Ca9Pb3O2 (space group P-3m1), (10-10) surface, another cut by r2SCAN (remark: may be polar) -> specific surface energy 0.9 J/m2
Ta₄C₂N (space group #166), (0001) facet by r2SCAN -> specific surface energy 2.1 J/m2
AlHf₂C MAX phase (space group #194), (0001) facet by r2SCAN -> specific surface energy 2.1 J/m2
Pb₂OSe (space group #129), (105) facet by r2SCAN (remark: perhaps lowered by a distortion) -> specific surface energy 0.1 J/m2
NiUAs₂ (space group #129), (102) facet by r2SCAN -> specific surface energy 1.1 J/m2
Nb₃InO₉ (space group #7), (130) facet by r²SCAN+rVV10 -> specific surface energy 1.1 J/m2
FeSi-type RuGe, (110) facet by r²SCAN+rVV10 -> specific surface energy 2.1 J/m2
SiTeS (space group #46), (001) facet by r²SCAN+rVV10 -> specific surface energy 0.1 J/m2